Computed values

Q: What does r2SCAN on HSE06 geometries give for a technetium dopant on an aluminum site in alpha-aluminum oxide [No. 167] (charge -1, spin 1/2, about C3 symmetry, nucleus: O with 4 Al at 1.83 to 2.01 Å, 4.4 Å from the atom with the most spin, mean of 3 alike) (remark: in a test radical the isotropic part was over 25% off the all-electron value)?
A: The isotropic ¹⁷O hyperfine coupling a is -1.83 MHz and the axial ¹⁷O hyperfine coupling b (A∥ = a + 2b) is -0.32 MHz.

Task: estimate the HSE06 result for the scandium–zirconium complex (Sc_{Hf}–Zr_{Hf}) in monoclinic hafnia (charge +1, spin 1, about C1 symmetry, nucleus: O with 3 Hf at 2.04 to 2.21 Å, 2.63 Å from the atom with the most spin).
Answer: isotropic ¹⁷O hyperfine coupling a -7.88 MHz, axial ¹⁷O hyperfine coupling b (A∥ = a + 2b) -6.66 MHz, quadrupole coupling eQVzz/h of ¹⁷O -1.72 MHz, field-gradient asymmetry η 0.76, net spin on the atom (in its Voronoi cell) 0.080 electrons and net s spin on the atom (in its PAW sphere) 0.003 electrons